Compound, Theory, Remark, Result, expt.
orthorhombic Ni2Si (100) contact on cotunnite-type BaH2 (011), r²SCAN+rVV10 with HSE06 band edges, this method failed a lab check: a barrier's change between two metals on one substrate, E_c − E_F at the interface 1.39 eV; E_F − E_v at the interface 2.49 eV, -
hexagonal Pt2B (0001) contact on rhombohedral MgCN2 (11-20), r²SCAN+rVV10 with HSE06 band edges, this method failed a lab check: a barrier's change between two metals on one substrate, E_c − E_F at the interface 2.62 eV; E_F − E_v at the interface 2.40 eV, -
monolayer α-In2Se3 (octahedral In down) on NiAl(110), r²SCAN+rVV10 with HSE06 band edges, "the sheet didn't stay whole; this method failed a lab check: a barrier's change between two contacts, against spectra", E_c − E_F at the interface -0.136 eV; E_F − E_v at the interface 1.67 eV, -
hexagonal Ti2AlC (0001) contact on orthorhombic perovskite BaTiO3 (100), r²SCAN+rVV10 with HSE06 band edges, this method failed a lab check: a barrier's change between two metals on one substrate, E_c − E_F at the interface 0.158 eV; E_F − E_v at the interface 3.36 eV, -
Fm-3m Pt(100) on Cmce Ba2PdF6(100), r²SCAN+rVV10 with HSE06 band edges, this method failed a lab check: a barrier's change between two metals on one substrate, E_c − E_F at the interface 1.20 eV; E_F − E_v at the interface 2.83 eV, -
cubic Laves phase NdMg2 (100) contact on orthorhombic OsP2 (101), r²SCAN+rVV10 with HSE06 band edges, this method failed a lab check: a barrier's change between two metals on one substrate; 4f levels left out, E_c − E_F at the interface 0.814 eV; E_F − E_v at the interface 0.562 eV, -
tetragonal Zr2Ni (110) contact on cubic CdSe (100), r²SCAN+rVV10 with HSE06 band edges, this method failed a lab check: a barrier's change between two metals on one substrate, E_c − E_F at the interface 0.281 eV; E_F − E_v at the interface 1.11 eV, -
hexagonal VB2 (10-11) contact on chalcopyrite-type CuPN2 (100), r²SCAN+rVV10 with HSE06 band edges, this method failed a lab check: a barrier's change between two metals on one substrate, E_c − E_F at the interface 2.20 eV; E_F − E_v at the interface 1.09 eV, -
face-centered cubic Au (111) contact on trigonal CaMg2N2 (0001), r²SCAN+rVV10 with HSE06 band edges, this method failed a lab check: a barrier's change between two metals on one substrate, E_c − E_F at the interface 2.74 eV; E_F − E_v at the interface 0.568 eV, -
Au(001) on KTaO3(110) (cubic perovskite structure), r²SCAN+rVV10 with HSE06 band edges, -, E_c − E_F at the interface 0.0606 eV, -
hexagonal Ho (10-10) contact on cubic Rb3AuO (100), r²SCAN+rVV10 with HSE06 band edges, this method failed a lab check: a barrier's change between two metals on one substrate; 4f levels left out, E_c − E_F at the interface -0.109 eV; E_F − E_v at the interface 1.08 eV, -
ML SnS2 on a V (100) electrode, r²SCAN+rVV10 with HSE06 band edges, "the sheet didn't stay whole; this method failed a lab check: a barrier's change between two contacts, against spectra", E_c − E_F at the interface 0.772 eV; E_F − E_v at the interface 1.69 eV, -
Hf2Si deposited on Ge (111), r²SCAN with HSE06 band edges, -, E_c − E_F at the interface 0.598 eV; E_F − E_v at the interface 0.0542 eV, -
ML InSe on a ZrSiS electrode, r²SCAN+rVV10 with HSE06 band edges, "this method failed a lab check: a barrier's change between two contacts, against spectra", E_c − E_F at the interface 0.702 eV; E_F − E_v at the interface 1.71 eV, -
R-3m Y2C(0001) on R3m InSe(0001), r²SCAN+rVV10 with HSE06 band edges, this method failed a lab check: a barrier's change between two metals on one substrate, E_c − E_F at the interface -0.220 eV; E_F − E_v at the interface 1.34 eV, -
Fm-3m Pb(100) on Fm-3m RbCl(100), r²SCAN+rVV10 with HSE06 band edges, this method failed a lab check: a barrier's change between two metals on one substrate, E_c − E_F at the interface 2.57 eV; E_F − E_v at the interface 3.73 eV, -
monolayer PtSe2 on Td-MoTe2, r²SCAN+rVV10 with HSE06 band edges, "this method failed a lab check: a barrier's change between two contacts, against spectra", E_c − E_F at the interface 0.809 eV; E_F − E_v at the interface 0.932 eV, -
ML InSe on a TaC (100) electrode, r²SCAN+rVV10 with HSE06 band edges, "this method failed a lab check: a barrier's change between two contacts, against spectra", E_c − E_F at the interface 0.00359 eV; E_F − E_v at the interface 2.41 eV, -
ML WSSe (S side down) on a NiSi2 (111) electrode, r²SCAN+rVV10 with HSE06 band edges, "this method failed a lab check: a barrier's change between two contacts, against spectra", E_c − E_F at the interface 0.482 eV; E_F − E_v at the interface 1.45 eV, -
cubic FeRh (110) contact on trigonal TiS2 (0001), r²SCAN+rVV10 with HSE06 band edges, this method failed a lab check: a barrier's change between two metals on one substrate, E_c − E_F at the interface 0.253 eV; E_F − E_v at the interface 0.361 eV, -
"hexagonal Ti (0001) contact on tetragonal AlInAs2 (112) [zincblende (110)], lattice match 3", r²SCAN+rVV10 with HSE06 band edges, this method failed a lab check: a barrier's change between two metals on one substrate, E_c − E_F at the interface 0.719 eV; E_F − E_v at the interface 0.679 eV, -
rhombohedral Bi4Se3 (0001) contact on tetragonal GeO2 (100), r²SCAN+rVV10 with HSE06 band edges, this method failed a lab check: a barrier's change between two metals on one substrate, E_c − E_F at the interface -0.109 eV; E_F − E_v at the interface 3.86 eV, -
tetragonal MoSi2 (110) contact on InSe (0001) [P6_3/mmc], r²SCAN+rVV10 with HSE06 band edges, this method failed a lab check: a barrier's change between two metals on one substrate, E_c − E_F at the interface -0.138 eV; E_F − E_v at the interface 1.26 eV, -
face-centered cubic Al (100) contact on tetragonal Cu2CdSnS4 (001), r²SCAN+rVV10 with HSE06 band edges, this method failed a lab check: a barrier's change between two metals on one substrate, E_c − E_F at the interface -0.0782 eV; E_F − E_v at the interface 1.15 eV, -
Rh (001)–BeO (10−10) interface, r²SCAN+rVV10 with HSE06 band edges, -, E_c − E_F at the interface 5.58 eV, -
AlB2-type ThNi2 (10-10) contact on tetragonal GeO2 (100), r²SCAN+rVV10 with HSE06 band edges, this method failed a lab check: a barrier's change between two metals on one substrate, E_c − E_F at the interface -0.0863 eV; E_F − E_v at the interface 3.84 eV, -
hexagonal TaSi2 (0001) contact on high-temperature BaSiO3 (001), r²SCAN+rVV10 with HSE06 band edges, this method failed a lab check: a barrier's change between two metals on one substrate, E_c − E_F at the interface 1.10 eV; E_F − E_v at the interface 5.36 eV, -
fcc Co (111) contact on hexagonal MoS2 (0001), r²SCAN+rVV10 with HSE06 band edges, this method failed a lab check: a barrier's change between two metals on one substrate, E_c − E_F at the interface 0.671 eV; E_F − E_v at the interface 0.775 eV, "Co on MoS2: Schottky barrier for electrons 38 meV (monolayer, flatband barrier, direct contact without hBN)"
"hexagonal NbSe2 (0001) contact on hexagonal CdS (11-20), lattice match 2", r²SCAN+rVV10 with HSE06 band edges, this method failed a lab check: a barrier's change between two metals on one substrate, E_c − E_F at the interface 1.25 eV; E_F − E_v at the interface 0.936 eV, -
3C-Ag (100) contact on cubic ZnGa2O4 (100), r²SCAN+rVV10 with HSE06 band edges, this method failed a lab check: a barrier's change between two metals on one substrate, E_c − E_F at the interface 0.305 eV; E_F − E_v at the interface 4.11 eV, -
hexagonal Co (0001) contact on orthorhombic BaNb2O6 (001), r²SCAN+rVV10 with HSE06 band edges, this method failed a lab check: a barrier's change between two metals on one substrate, E_c − E_F at the interface 1.10 eV; E_F − E_v at the interface 3.24 eV, -
P-6m2 LiPd(10-11) on Cmc21 Si2N2O(100), r²SCAN+rVV10 with HSE06 band edges, this method failed a lab check: a barrier's change between two metals on one substrate, E_c − E_F at the interface 3.83 eV; E_F − E_v at the interface 2.83 eV, -